Calculated properties

cubic LiVRhGa [F-43m]; HSE06; calculated VBM–CBM gap 1.03 eV
BaLa4S6 [Cmcm]; HSE06; calculated VBM–CBM gap 0.00 eV
orthorhombic Ba₂InAlSe₅ [Cmc2₁]; HSE06; calculated VBM–CBM gap 2.05 eV
orthorhombic K₃Hg(NO₂)₄(NO₃) [Pnma]; r²SCAN; calculated VBM–CBM gap 2.89 eV
Sr2EuV2O8 [R-3m]; HSE06; calculated VBM–CBM gap 1.65 eV
monoclinic SbP₂O₇ [P2₁/c]; r²SCAN; calculated VBM–CBM gap 3.31 eV
orthorhombic Ag₂PaF₈ [Fmm2]; HSE06; calculated VBM–CBM gap 0.35 eV
orthorhombic TiSi₂O₆ [Pbca]; HSE06; calculated VBM–CBM gap 5.18 eV
Ba2MgGa2As4 [C2/m]; HSE06; calculated VBM–CBM gap 0.46 eV
orthorhombic Zr₃CuC [Cmcm]; r²SCAN; calculated VBM–CBM gap 0.00 eV
orthorhombic Ca₇In₃N₂ [Cmmm]; r²SCAN; calculated VBM–CBM gap 0.00 eV
orthorhombic MgTe₂F₁₀ [Ibam]; r²SCAN+rVV10; calculated VBM–CBM gap 5.69 eV
trigonal Ac₃NpP₂N₈ [P-3m1]; r²SCAN; calculated VBM–CBM gap 0.38 eV
MgZrIrGa [F-43m]; HSE06; calculated VBM–CBM gap 0.00 eV
tetragonal Sr₂CaCl₆ [P4₂/mnm]; HSE06; calculated VBM–CBM gap 6.74 eV
orthorhombic Cs₂HfBi₂ [Ibam]; HSE06; calculated VBM–CBM gap 0.64 eV
AgSbSBr2 [Cmcm]; HSE06; calculated VBM–CBM gap 1.13 eV
cubic Sr₂TiSnO₆ [Fm-3m]; HSE06; calculated VBM–CBM gap 4.85 eV
orthorhombic MgMnO₃ [Pnma]; HSE06; calculated VBM–CBM gap 2.52 eV
AsO2 [Pc]; HSE06; calculated VBM–CBM gap 4.96 eV
monoclinic Ba₂Ca₃Si₄ [C2/m]; HSE06; calculated VBM–CBM gap 0.00 eV
orthorhombic BaSrP₂O₇ [Pnma]; r²SCAN; calculated VBM–CBM gap 5.89 eV
SiH [P-3m1]; GW (G0W0 from r²SCAN); calculated VBM–CBM gap 3.26 eV
monoclinic Ca₂Ti₃O₈ [C2/m]; GW (G0W0 from r²SCAN); calculated VBM–CBM gap 4.89 eV
monoclinic C₉H₄CoN₂O₄ [P2₁/c]; HSE06; calculated VBM–CBM gap 4.06 eV
orthorhombic KLiPuSe₃ [Cmcm]; r²SCAN+rVV10; calculated VBM–CBM gap 0.41 eV
C4H12N6 [P21/c]; HSE06; calculated VBM–CBM gap 5.94 eV
rhombohedral Li₈ThSe₆ [R-3]; HSE06; calculated VBM–CBM gap 3.86 eV
monoclinic LiTi₂Br₈ [C2/m]; r²SCAN+U+rVV10; calculated VBM–CBM gap 0.00 eV
monoclinic Sc₄PNS₂ [P2/m]; HSE06; calculated VBM–CBM gap 0.00 eV
Li6V2OF11 [P1]; HSE06; calculated VBM–CBM gap 2.84 eV
tetragonal Cs₂MgBr₄ [I4/mmm]; HSE06; calculated VBM–CBM gap 5.00 eV